Formula; Symmetry; System; Method; Remark; Calculated electronic band gap [eV]; lab value
Nb5Pt2; I4/mmm; -; HSEsol; -; 0.00; -
cubic ZnPd2Ag; Fm-3m, cubic; keeping the MgPd2Ag lattice; LDA; -; 0.00; -
ZnPb2Sn3Te5Se; Cm; -; HSE06; -; 0.82; -
NiCo2Ge2; P4/mbm; -; PBEsol+DMFT; -; 0.00; -
orthorhombic ordered MgSn0.5Si0.5N2; Ama2, orthorhombic; -; PBEsol+D3(BJ); -; 0.91; -
rhombohedral CdMn3Se2Te2; R3m, rhombohedral; keeping the CdZn3Se2Te2 lattice; HSE06; -; 1.00; -
cubic Co8TiMn3Ga4; Pm-3m, cubic; -; LDA; -; 0.00; -
LN-type zinc metastannate; -; ε_biax = +1.5% in the (11-20) plane; PBEsol; -; 1.04; unstrained ZnSnO3 (R3c): band gap 3.4 eV
rhombohedral PuO; R-3m, rhombohedral; -; HSE06; doubtful: the cells may be in different spin or electronic states, so their differences needn't come from the stated change; 0.40; -
NaYO2; R-3m; -; HSE06; doubtful: two programs disagree under PBEsol; 5.99; -
IrNi4; I4/mmm; -; HSE12s; -; 0.00; -
BeCN2; I-42d; -; r2SCAN; -; 4.86; -